Computed values

At the rev-vdW-DF2 level, an ordered monolayer of the sulfonic acid C18H38O3S (R-SO3H → RSO3* + ½ H2, R = octadecyl) on bare Au(111) surface (3.92 molecules per nm², 2 per cell) (remark: not checked against measurements; without the herringbone reconstruction) shows an average reaction energy per adsorbate (uncoated surface and gas as reference, negative = favourable) of -1.51 eV, an area-normalized reaction energy with respect to the uncoated substrate and the vapor (negative values favorable) of -5.9 eV/nm² and a bare-surface work function Φ0 of 5.49 eV.
At the rev-vdW-DF2 level, an ordered monolayer of the phosphonic acid C6H7O3P (R-PO(OH)2 → RPO3H* + H*, R = phenyl, H* on a surface anion) on bare RuO2(110) (5.1 molecules per nm², 2 per cell) (remark: not checked against measurements; r2SCAN+rVV10's magnetism here may be an artefact; not every molecule is bonded to the surface; protons moved, so the layer isn't quite the equation's product; without spin, though the layer may be magnetic) shows an average reaction energy per adsorbate (uncoated surface and gas as reference, negative = favourable) of -2.50 eV and an area-normalized reaction energy with respect to the uncoated substrate and the vapor (negative values favorable) of -12.8 eV/nm².
At the r2SCAN+rVV10 on rev-vdW-DF2 geometries level, an ordered monolayer of the alcohol C12H26O (R-OH → RO* + H*, R = dodecyl, H* on a surface anion) on clean wz-ZnO(10-10) surface (2.98 molecules per nm², 1 per cell) (remark: not checked against measurements) shows an average reaction energy per adsorbate (uncoated surface and gas as reference, negative = favourable) of -2.45 eV.
At the rev-vdW-DF2 level, an ordered monolayer of the phosphonic acid C11H25O3P (R-PO(OH)2 → RPO3H* + ½ H2, R = undecyl) on bare Pt(111) (3.75 molecules per nm², 1 per cell) (remark: not checked against measurements) shows an average reaction energy per adsorbate (uncoated surface and gas as reference, negative = favourable) of -1.69 eV, an area-normalized reaction energy with respect to the uncoated substrate and the vapor (negative values favorable) of -6.3 eV/nm² and a bare-surface work function Φ0 of 5.99 eV.